DFT results

2H-SiC(10-10) surface, 8.0 Å film, hydrogen-capped / LDA (remark: doubtful: it includes the strain energy of another functional's geometry) / surface energy γ relative to the bulk crystal and gas-phase H2 -0.100 J m-2
Ge(001) surface, 7.1 Å film, hydrogen-capped / revPBE+D3(BJ) (remark: doubtful: it includes the strain energy of another functional's geometry) / surface energy γ relative to the bulk crystal and gas-phase H2 0.966 J m-2